With DFT (PBE), we obtain for a neutral N vacancy in rock-salt ZrN (space group Fm-3m) (32-atom cell) a mean outward shift of the defect site's first shell of neighbours of 0.046 Å and a largest shift of a host atom of 0.046 Å. With DFT (PBEsol), we obtain for a neutral Si-on-Zr antisite defect (4-fold site) in HfZr$_{2}$SiO$_{8}$ (space group I$\bar{4}$, tetragonal) (24-site supercell) a mean outward shift of the defect site's first shell of neighbours of -0.328 Å and a largest shift of a host atom of 0.340 Å.